RPBE predicts that CsRbSnClI₅ [Imm2, No. 44] has a calculated direct band gap of 0.470 eV.
DFT (PBEsol) gives Al₂PAs [P3m1, No. 156] a density of 3.064 g/cc, an average nearest-neighbor distance of 2.400 angstrom, a lattice parameter along the a axis of 3.935 angstrom, a c of 12.92 angstrom and an average distance from the Al site to its 4 nearest neighbors of 2.414 angstrom.
MACE-MPA-0 (machine-learned potential) predicts that Mo₆Cu₇ [R-3m, No. 166] (+2% biaxial strain in the (0001) plane) has an average volume per atom of 13.8 Å³/atom.
PET-OMat-S (machine-learned potential) predicts that SnSi₄ [C2/m, No. 12] (on the lattice of GeSi4) has a B0 of 106 GPa.
DFT (PBEsol) gives GaAl₇ [Cmmm, No. 65] (-3% uniaxial strain along [010], other dimensions held) (remark: doubtful: the k-mesh, or the interpolation on it, may be too coarse) an average nearest-neighbor distance of 2.747 angstrom, a shortest Al nearest-neighbour distance of 2.740 angstrom and a maximum first-shell Al–neighbour separation r_max of 2.868 angstrom.
DFT (r2SCAN) gives Ga3As2Sb [Imm2] an average volume per atom of 24.7 Å³/atom.
DFT (r2SCAN) predicts that NbRh [Pmma, No. 51] (-2% uniaxial strain along [010]) has a calculated Eg of 0.00 eV. Experimentally, unstrained NbRh (B19, Pmma) has a band gap of 0 eV (a metal, no gap).
HSE06@PBE gives Ga₆AlAs₆Sb [Cm, No. 8] (+1.6% biaxial strain in the (001) plane, other dimensions held) a calculated Eg of 0.78 eV.
rigid-ion Morse (force field) predicts that MgCo₂O₃ [Cmc2₁, No. 36] has an average volume per atom of 12.0 Å³/atom.
TPSS predicts that ZnSiN2 [P-6m2] (at 4 GPa) has a DOS near EF (about ±0.2 eV) of 0.360 states/eV per atom and an avg. Fermi velocity vF of 3.608 10⁵ m/s.
DFT (LDA) gives L12 lanthanum tristannide [Pm-3m, No. 221] (+2.25% uniaxial strain along [001], other dimensions held) (remark: doubtful) a DOS near EF (about ±0.2 eV) of 0.620 states/eV per atom and an avg. Fermi velocity vF of 5.863 10⁵ m/s.
DFT (PBEsol) predicts that Zn5S3SeTe [Imm2] has an average volume per atom of 21.4 Å³/atom.